Computed values

Crystal; Space group; Functional; Incompressibility [GPa]; experiment
Y3AlTe6; No. 148; MACE-MPA-0 (machine-learned potential); 34; -
Cu2HgSiSeS2Te; Cm; r2SCAN; 64; -
rutile SnO2; -; rigid-ion Morse (force field); 214; bulk modulus = 205 GPa
SrCuZnGe2; No. 119; vdW-DF-C09; 73; -